First-principles data

formula, case, method, length of the new In-O bond in the product [Å]
hydroxylated bixbyite In2O3(111) surface with a bridging OH density of 3.4 nm⁻², "reaction O-H* + InMe2Cl → O-InMeCl* + CH4 (first ligand exchange), in-plane supercell area 1.78 nm²", r2SCAN+rVV10, 2.08